Formula, Space group, System, Functional, Remark, Result
Pd4NiCuSn2, Pmmm, -, MACE-MPA-0 (machine-learned potential), -, lowest zone-centre optic mode frequency (negative when imaginary) 75.62 cm⁻¹
Mg3Zn3Se5Te, P3m1, -, PBEsol, -, lowest zone-centre optic mode frequency (negative when imaginary) 19.40 cm⁻¹
Rb5RhSO2, P4/mmm, -, SevenNet-l3i5+D3(BJ) (machine-learned potential), -, lowest zone-centre optic mode frequency (negative when imaginary) -25.90 cm⁻¹
NbZn2Co, P4/mmm, -, HSE06, -, lowest zone-centre optic mode frequency (negative when imaginary) 97.40 cm⁻¹
Be2Sn2P3As, C2, -, PBEsol, -, lowest zone-centre optic mode frequency (negative when imaginary) 90.79 cm⁻¹
ordered Mg0.5Cd0.5Co, P4/mmm, -, PBEsol, not the ground state, lowest zone-centre optic mode frequency (negative when imaginary) -31.34 cm⁻¹
CoPdCu, Imm2, -, MACE-MPA-0 (machine-learned potential), -, lowest zone-centre optic mode frequency (negative when imaginary) 127.7 cm⁻¹
Y2RuNiGe4, Amm2, -, PBEsol, -, lowest zone-centre optic mode frequency (negative when imaginary) 38.54 cm⁻¹
MgGeTeO6, P312, -, PBEsol, -, lowest zone-centre optic mode frequency (negative when imaginary) 149.0 cm⁻¹; one-third of the trace of the high-frequency dielectric tensor 3.742; direction-averaged n(0) 1.935; birefringence n_∥ − n_⊥ relative to the optic axis -0.206
Fe2Ni9Cu, P4/mmm, -, PET-OMat-S (machine-learned potential), -, lowest zone-centre optic mode frequency (negative when imaginary) 110.7 cm⁻¹
Sr2UMgO6, Fm-3m, -, PBEsol, -, lowest zone-centre optic mode frequency (negative when imaginary) -175.3 cm⁻¹; one-third of the trace of the high-frequency dielectric tensor 4.116; direction-averaged n(0) 2.029; birefringence n_∥ − n_⊥ relative to the optic axis 0.000
SrLaFeSnO6, Pc, -, PBEsol, not the ground state, lowest zone-centre optic mode frequency (negative when imaginary) 85.08 cm⁻¹
Hf2InN, R-3m, -, PET-OMat-S (machine-learned potential), -, lowest zone-centre optic mode frequency (negative when imaginary) 82.16 cm⁻¹
TiMoHfO9, P4mm, -, SevenNet-l3i5 (machine-learned potential), doubtful: it relaxed to a cell whose proportions differ from the given one's by over 8%, lowest zone-centre optic mode frequency (negative when imaginary) -137.6 cm⁻¹
Ni2CuAl, P4/mmm, -, HSE06, -, lowest zone-centre optic mode frequency (negative when imaginary) 168.3 cm⁻¹
Pd3Al, I4/mmm, -, PBEsol, -, lowest zone-centre optic mode frequency (negative when imaginary) 134.1 cm⁻¹; reflectance R at λ = 589 nm 61.20 %; index of refraction at 589 nm 2.908; k at 589 nm 3.835; k at 193 nm 1.470
CaMg2Au2, I4/mmm, -, MACE-MPA-0 (machine-learned potential), -, lowest zone-centre optic mode frequency (negative when imaginary) 59.72 cm⁻¹
C18H14O2S2, P-1, at 2 GPa, rVV10, -, lowest zone-centre optic mode frequency (negative when imaginary) 64.98 cm⁻¹
ordered W0.5Mo0.5Co3, P-6m2, -, MACE-MPA-0 (machine-learned potential), -, lowest zone-centre optic mode frequency (negative when imaginary) 119.7 cm⁻¹
Pb2HfSnO6, P4/mmm, -, MACE-MPA-0 (machine-learned potential), -, lowest zone-centre optic mode frequency (negative when imaginary) -110.9 cm⁻¹
PbZn5S4Te2, R3, -, SevenNet-l3i5 (machine-learned potential), -, lowest zone-centre optic mode frequency (negative when imaginary) 42.85 cm⁻¹
CoAg3Cu4, Pmm2, -, PET-OMat-S (machine-learned potential), -, lowest zone-centre optic mode frequency (negative when imaginary) 81.83 cm⁻¹
Mn3Ir13, Amm2, -, PBEsol, not the ground state, lowest zone-centre optic mode frequency (negative when imaginary) 94.97 cm⁻¹
C5H7N11O6, P-1, at 2 GPa, r2SCAN+D3(BJ), -, lowest zone-centre optic mode frequency (negative when imaginary) 51.63 cm⁻¹